Ge3P4 (space group P-43m), (100) slab by DFT-r2SCAN -> surface energy per unit area 0.60 J/m2
emplectite (BiCuS2) by AMSET without the carriers' screening of phonons (r²SCAN's bands fitted to HSE06's, with spin-orbit coupling) -> AMSET electron drift mobility at T = 600 K 10 cm² V⁻¹ s⁻¹, peak n-type thermoelectric power factor S²σ at 600 K from AMSET 26.3 μW/(cm K²), S (AMSET, ne = 10¹⁹ cm⁻³, T = 600 K) -473 μV/K, maximum n-type thermoelectric figure of merit at 600 K for an assumed κL 0.72, μe (AMSET, 600 K, second-best axis) 10 cm² V⁻¹ s⁻¹, polar optical phonon scattering rate of electrons in the pure crystal at 600 K 165.2 per ps